First-principles data

Task: estimate the r2SCAN result for RbCdCl3 (P63/mmc) (+1.5% biaxial strain in the (10-10) plane, other dimensions held).
Answer: strain energy 1.630 meV per atom and average in-plane stress (tensile positive) 0.574 GPa